DFT results

| crystal | theory | remark | log10 of the forward rate constant in s⁻¹ (200 °C, per site at unit coverages) | log10 of the forward rate constant in s⁻¹ (300 °C, per site at unit coverages) | log10 of the forward rate constant in s⁻¹ (400 °C, per site at unit coverages) | log10 of the backward rate constant in s⁻¹ (300 °C, per site at unit coverages) |
|---|---|---|---|---|---|---|
| reaction CH2CH(O)CCH* + O* → CHCCH(CH)O* + OH* on the Ir(100) surface | harmonic transition-state theory on r2SCAN+rVV10//rev-vdW-DF2 | the same calculation in rev-vdW-DF2 missed its lab check on barriers | 3.2 | 4.9 | 6.2 | 2.4 |